We ran HSE06 on Co substituting for Al (Co_{Al}) in InAlP2 (space group P-4m2) (remark: this method missed its lab check) and found that its highest stable charge is 0.00 e and its lowest stable charge is -1 e.

When W on Ga's site in GaAl3P4 (space group P-43m) (an ordered alloy) is calculated with r2SCAN with HSE06 band edges (remark: a further charge may be stable; a charge may not be stable), the highest stable charge is 2 e.